DFT results

Formula  Case  Theory  Remark  Areal density of N(film)–Al(electrode) contacts [per nm²]  Closest N(film)···Al(electrode) contact [angstrom]  Mean interfacial bond length between film N and electrode Al [angstrom]  Areal density of Sc(film)–Pt(electrode) contacts [per nm²]  Closest Sc(film)···Pt(electrode) contact [angstrom]  Mean interfacial bond length between film Sc and electrode Pt [angstrom]
w-Al0.67Sc0.33N(0001) capacitor (Pt(111) electrodes, shorted, V = 0)  8 cation planes thick, ordered alloy with zigzag chains of the rarer cation, fcc Pt strained to fit the film, abrupt single-domain model, with Al in place of the metal of the electrode's first plane at its top interface, polarized away from the top interface, at the interface that the polarization points away from  r2SCAN+rVV10  not checked against measurements; an electrode reconstructed  7.2  1.85  1.87  3.6  2.88  2.88